DFT results

Nb2 Si2 V1(100) [P4/mbm], 13.0 Å film
functional: HISS
remark: doubtful: it includes the strain energy of another functional's geometry
surface energy per unit area: 2.90 J/m^2

hexagonal palladium monotelluride(10-10), 14.4 Å film
functional: PBEsol
surface energy per unit area: 0.59 J/m^2